{"formula": "Ag5CuSn2", "sg": "Pmm2, No. 25", "xc": "optB88-vdW", "calculated energy gap [eV]": 0.00}
{"formula": "LiNbCl6 (lithium hexachloroniobate)", "sg": "R-3, No. 148", "xc": "HSE06 hybrid DFT", "calculated energy gap [eV]": 3.10}
{"formula": "Ge2SiN4", "sg": "Pm, No. 6", "case": "+2% [010] uniaxial strain, lateral dimensions fixed", "xc": "DFT-LDA", "calculated energy gap [eV]": 2.85}
{"formula": "NiW3", "sg": "Fm-3m", "xc": "GGA-PBE", "calculated energy gap [eV]": 0.00}